DFT results

compound; system; functional; remark; ΔE‡ (relative to the separated gas molecule and glass) [eV]
Y₂Si₂O₇ in non-crystalline form; reaction Si-O + NH3 → Si-NH2 + H-O of one molecule with one Si-O bond, search over bonds of this kind, lowest result; PBE0-D3(BJ) on r2SCAN+rVV10 geometries; "barely checked against measurements; a learned potential made the glass; probably about 0.2 eV too low, to judge by coupled cluster on molecules; the search is unsure in glasses with a metal; the attacked bond doesn't fully break"; 0.35